Computed values

We ran DFT (PBEsol) on BaCaCdAg (Amm2) and found that its density of states within about 0.2 eV of the Fermi energy is 0.759 states/eV per atom, its average Fermi velocity is 3.964 10⁵ m/s, its Voigt–Reuss–Hill shear modulus is 10.65 GPa, its modulus of elasticity (Hill average) is 28.04 GPa, its direction-averaged Drude plasma frequency is 3.440 eV and its orientation-averaged ρλ product is 20.93 10⁻¹⁶ Ω m².
We ran BEEF-vdW on Ta2Nb2Pt (Cm) (+3.6% [010] uniaxial strain, lateral dimensions fixed) and found that its density of states within about 0.2 eV of the Fermi energy is 0.866 states/eV per atom, its strain energy is 17.36 meV atom⁻¹ and its tension-positive uniaxial stress is 8.743 GPa.
We ran AM05+U+SOC on EuNi3 (R-3m) and found that its density of states within about 0.2 eV of the Fermi energy is 1.175 states/eV per atom, its largest local magnetic moment (spin contribution) is 6.715 Bohr magnetons and its magnitude of the largest atomic orbital magnetic moment is 0.064 Bohr magnetons.
When TaSi3C4 (R3m) is calculated with hybrid DFT (HSE06), the density of states within about 0.2 eV of the Fermi energy is 0.255 states/eV per atom.
We ran DFT (r2SCAN) on Si7C (Pm) (with the lattice vectors of Ge7C) and found that its density of states within about 0.2 eV of the Fermi energy is 0.043 states/eV per atom.
We ran hybrid DFT (HSE06) on Ti3ZrRu4 (Pmmm) and found that its density of states within about 0.2 eV of the Fermi energy is 0.173 states/eV per atom.
When TiRhP (P-62m) is calculated with DFT (r2SCAN), the density of states within about 0.2 eV of the Fermi energy is 0.495 states/eV per atom.
When BaSrMg (Imma) is calculated with MS-PBEl, the density of states within about 0.2 eV of the Fermi energy is 1.326 states/eV per atom.
We ran hybrid DFT (HSE06) on Zr2CuZn (P4/mmm) (with the lattice vectors of Zr2AuZn) and found that its density of states within about 0.2 eV of the Fermi energy is 0.765 states/eV per atom and its average Fermi velocity is 3.775 10⁵ m/s.
When Mo3W5 (Cmmm) (with the lattice vectors of Ta3W5) is calculated with hybrid DFT (HSE06), the density of states within about 0.2 eV of the Fermi energy is 0.375 states/eV per atom.
We ran vdW-DF3-opt2 on LaMg6In2 (P4/mmm) and found that its density of states within about 0.2 eV of the Fermi energy is 0.431 states/eV per atom.
We ran DFT (PBEsol) on NiAg5 (Cmmm) ((001) in-plane biaxial strain of -0.75%) and found that its density of states within about 0.2 eV of the Fermi energy is 0.390 states/eV per atom, its strain energy is 0.565 meV atom⁻¹ and its average of the two in-plane principal stresses (tension taken as positive) is -0.781 GPa.
When YPd (Cmcm) (uniaxially strained by +2.4% along [010]) is calculated with hybrid DFT (HSE06), the density of states within about 0.2 eV of the Fermi energy is 0.573 states/eV per atom, the average Fermi velocity is 5.391 10⁵ m/s and the tension-positive uniaxial stress is 1.686 GPa.
When Si5C2Ge3 (R3m) (under 8 GPa) is calculated with DFT (PBEsol), the density of states within about 0.2 eV of the Fermi energy is 0.206 states/eV per atom.
We ran DFT-LDA on CaTi2N3 (Immm) and found that its density of states within about 0.2 eV of the Fermi energy is 0.376 states/eV per atom.
We ran DFT (PBEsol) on Ta2WGeSi5 (C2) and found that its density of states within about 0.2 eV of the Fermi energy is 0.263 states/eV per atom, its Voigt–Reuss–Hill shear modulus is 149.2 GPa, its modulus of elasticity (Hill average) is 359.1 GPa, its polycrystalline Poisson's ratio ν (Hill average) is 0.203, its v_L (polycrystal) is 6.379 km/s and its v_t (polycrystal) is 3.894 km/s.